With GGA-PBEsol, we obtain for Y-doped wurtzite AlN with Y on 8.33% of cation sites ((0001) film, -1% biaxial strain, one Al44Y4N48 SQS, lowest-barrier unconstrained switching path found, 48 f.u.) (remark: not checked against measurements) a polarization switching barrier of 73.9 meV per formula unit.

Calculations on wurtzite AlN with Zn on 16.7% of the cation sites and Hf on 16.7% of the cation sites ((0001) film at 0% biaxial strain, one quasi-random Al32Zn8Hf8N48 cell, lowest unconstrained path found for polarization reversal in 48 formula units) with HSE06 on r2SCAN+rVV10 geometries (remark: not checked against measurements) yield a polarization switching barrier of 70.1 meV per formula unit.

Calculations on cation-codoped polar orthorhombic HfO2 containing Sc (6.25% of cation sites) and Mo (3.12% of cation sites) (zero stress, single Hf29Sc2MoO64 SQS, homogeneous polarization switching via the tetragonal phase) with r2SCAN+rVV10 (remark: not checked against measurements) yield a polarization switching barrier of 68.1 meV per formula unit, a ΔE between final and initial polarization states, E_final − E_initial, with dopants kept on their original sites of -2.1 meV per formula unit and a switched charge density along c divided by two (Ps) of 54.0 μC cm⁻².

Calculations on polar orthorhombic (Pca21) Hf0.5Zr0.5O2 with Er on 6.25% of the cation sites and compensating vacancies on 1.56% of the O sites ((001) film at 0% biaxial strain, one quasi-random Hf15Zr15Er2O63 cell, uniform polarization reversal through the tetragonal structure) with HSE06 on r2SCAN+rVV10 geometries (remark: not checked against measurements) yield a polarization switching barrier of 45.8 meV per formula unit.

With DFT-LDA, we obtain for polar orthorhombic (Pca21) HfO2 with Al on 6.25% of the cation sites and V on 6.25% of the cation sites (stress-free, one quasi-random Hf28Al2V2O64 cell, uniform polarization reversal with the polar and spacer layers swapping roles) (remark: not checked against measurements) a polarization switching barrier of 55.9 meV per formula unit, a ΔE between final and initial polarization states, E_final − E_initial, with dopants kept on their original sites of -5.6 meV per formula unit and a switched charge density along c divided by two (Ps) of 46.2 μC cm⁻².

Calculations on cation-codoped polar orthorhombic ZrO2 containing Mg (3.12% of cation sites) and Mo (3.12% of cation sites) (at zero stress, one Zr30MgMoO64 SQS realization, spatially uniform switching, roles of polar and spacer layers exchanged) with GGA-PBEsol (remark: not checked against measurements; another path to the same state is lower) yield a polarization switching barrier of 86.3 meV per formula unit.

With r²SCAN, we obtain for wurtzite AlN alloyed with Mg and Ge at 25% and 25% of the cation sites, respectively (unstressed, one Al24Mg12Ge12N48 SQS, +P to −P along the lowest unconstrained path located, 48 f.u. switched) (remark: not checked against measurements) a polarization switching barrier of 90.2 meV per formula unit.

Calculations on polar orthorhombic (Pca21) ZrO2 with Sn on 6.25% of the cation sites ((001) layer under equibiaxial strain of 0%, one Zr30Sn2O64 special quasi-random cell, domain-wall-free switching through Pbcm with oxygen displaced across the cation layers) with DFT-LDA (remark: not checked against measurements) yield a polarization switching barrier of 131.9 meV per formula unit, a ΔE between final and initial polarization states, E_final − E_initial, with dopants kept on their original sites of 0.2 meV per formula unit and a switched charge density along c divided by two (Ps) of 67.7 μC cm⁻².